When the reaction CH3C(C)CHC(CH2)CH2* + O* → CH3C(C)CC(CH2)CH2* + OH* on Ru(10-15) is calculated with r2SCAN+rVV10//rev-vdW-DF2 (remark: not checked against measurements), the reaction energy (each species adsorbed separately) is 0.49 eV. When Mo(C<sub>2</sub>H<sub>5</sub>)F<sub>4</sub>* dissociation into MoF<sub>4</sub>* and C<sub>2</sub>H<sub>5</sub>* on Mo(110) is calculated with rev-vdW-DF2 (remark: this method puts whole depositions too far uphill), the reaction energy (each species adsorbed separately) is -0.76 eV. We ran r2SCAN+rVV10 on the reaction Si-H* + Si2H6 → Si-SiH3* + SiH4 on Si(100)-(2×1) with H-Si-Si-H surface dimers (one H per dimer atom) (supercell area of 1.18 nm²) (remark: not checked against measurements) and found that its reaction energy (from the separated reactants to the adsorbed products) is -0.45 eV, its reaction energy (from the separated reactants to the separated products) is -0.29 eV and its desorption energy of the gaseous product is 0.16 eV. When the reaction [CHO2]* + Ru(tmm)(CO)3 → [CHO2]Ru(tmm)(CO)2* + CO (Ru(tmm)(CO)3 = tricarbonyl(trimethylenemethane)ruthenium) at a full inhibitor layer of HCOOH (bound by HCOOH + OH* → CHO2* + H2O; 4.1 per nm²) on amorphous SiO<sub>2</sub> with 4.1 OH per 100 Å² of surface (supercell area of 1.45 nm²) is calculated with optB88-vdW//r2SCAN+rVV10 (remark: not checked against measurements; one patch of a glass that a learned potential made; the slab has a lower form), the reaction energy (from the separated reactants to the adsorbed products) is 0.83 eV.